First-principles data

Formula & Space group & Functional & Computed band gap [eV] \\
\hline
hafnium aluminum carbide HfAl₃C₃ & P6₃/mmc & PBE & 0.00 \\